## hydroxylated wurtzite ZnO(10-10) slab with surface densities of 3.0 terminal OH, 3.0 bridging OH and 3.0 H2O per nm², C atom (in C4H10AlO; bonded to 3 H and C; one of 2 alike) of the adsorbed product of the step O-H* + AlMe2(OiPr) → O-AlMe(OiPr)* + CH4, adsorbed at a surface density of 0.75 × 10¹⁴ per cm²
r2SCAN+rVV10 results
remark: the product may have lower forms
interatomic distance between bonded C and H atoms: 1.09 angstrom
length of the C–C bond: 1.52 angstrom
z − z(top heavy atom of the adsorbate-free surface): 2.0 angstrom

## amorphous SiO2 surface with OSiMe3 and OH densities of 2.1 and 2.1 nm⁻², respectively, C atom (in C6H10; bonded to 2 H and 2 C; one of 2 alike) of reacted 3-hexyne (turned into C7H13 (with CH3 from the slab, on Si)), adsorbed at a surface density of 0.69 × 10¹⁴ per cm²
r2SCAN+rVV10 results
remark: one small patch, and a learned potential made the glass; the surface is metastable, as it has a lower form; other products may be lower
interatomic distance between bonded C and H atoms: 1.09 angstrom
minimum C–C bond length: 1.52 angstrom
max. C-C bond distance: 1.53 angstrom
z − z(top heavy atom of the adsorbate-free surface): 1.1 angstrom

## bare CoSi2(111), ending in a Si-Co-Si trilayer, C atom (bonded to H and 2 C; one of 4 alike) of intact adsorbed HfCp(NMe2)3, coverage 0.91 per nm²
r2SCAN+rVV10 results
remark: partly dissociated, with a bond stretched by over 18%
interatomic distance between bonded C and H atoms: 1.08 angstrom
minimum C–C bond length: 1.37 angstrom
max. C-C bond distance: 1.43 angstrom
z − z(top heavy atom of the adsorbate-free surface): 5.7 angstrom

## pristine Co(0001), C atom (bonded to H, 2 C and Mg; one of 3 alike) of intact adsorbed MgCp2, adsorbed at a surface density of 1.19 × 10¹⁴ per cm²
r2SCAN+rVV10 results
remark: partly dissociated, with a bond stretched by over 18%; at best metastable, as a reacted form is lower
interatomic distance between bonded C and H atoms: 1.08 angstrom
minimum C–C bond length: 1.39 angstrom
max. C-C bond distance: 1.43 angstrom
interatomic distance between bonded C and Mg atoms: 2.43 angstrom
z − z(top heavy atom of the adsorbate-free surface): 3.7 angstrom